Simulation summary

DD-r2SCAN run on rutile germanium oxide [P4_2/mnm], point defect Ti_Ge, total spin moment of 0 μB in the 0 charge state and 1 μB in the -1 charge state (remark: such values missed their lab check) finished: emission bandwidth at 0 K for hole capture by a center of charge -1 = 0.63 eV
r²SCAN run on β-trisilicon tetranitride, point defect Mn_Si, total spin moment of 3 μB in the 0 charge state and 4 μB in the -1 charge state (remark: such values missed their lab check) finished: emission linewidth at 0 K for electron capture by the 0 charge state = 0.58 eV
DD-r2SCAN run on germanium, point defect Cu_Ge, total spin moment of 2 μB in the -1 charge state and 1 μB in the -2 charge state (remark: the spin is unsure; depends on the cell's size; such values missed their lab check) finished: emission linewidth at 0 K for electron capture by the -1 charge state = 0.06 eV, emission bandwidth at 0 K for hole capture by a center of charge -2 = 0.04 eV
r²SCAN run on elemental silicon, Ag_Si-H_i, total spin moment of 2 μB in the 0 charge state and 1 μB in the -1 charge state (remark: the spin is unsure; such values missed their lab check) finished: emission linewidth at 0 K for electron capture by the 0 charge state = 0.05 eV, emission bandwidth at 0 K for hole capture by a center of charge -1 = 0.10 eV
HISS run on monoclinic indium gallium zinc oxide [P2/m], V_In-V_O, ordered cation sublattice, sites In(6 O, d̄ = 2.19 Å) and O(3 In + 1 Zn, d̄ = 2.12 Å), M = 1 μB at q = 0 and 0 μB at q = -1 (remark: such values missed their lab check) finished: emission linewidth at 0 K for electron capture by the 0 charge state = 0.53 eV
DD-r2SCAN run on HfZrO4 [Pc], Cu on Hf's site, net spin 1 μB at charge -2 and 0 μB at charge -3 (remark: such values missed their lab check) finished: emission linewidth at 0 K for electron capture by the -2 charge state = 0.45 eV
HISS run on gallium(III) arsenide, point defect Ir_i, spin magnetic moments of 2 and 1 μB in charge states +1 and 0, respectively, metastable in charge state +1 (remark: the spin is unsure; such values missed their lab check) finished: emission linewidth at 0 K for electron capture by the +1 charge state = 0.08 eV
HSE run on monoclinic hafnium dioxide [P2_1/c], point defect Rh_i, total spin moment of 1 μB in the 0 charge state and 0 μB in the -1 charge state (remark: one charge is never the lowest (negative U); one vibration describes it poorly; the host also self-traps holes; such values missed their lab check) finished: emission bandwidth at 0 K for hole capture by a center of charge -1 = 0.39 eV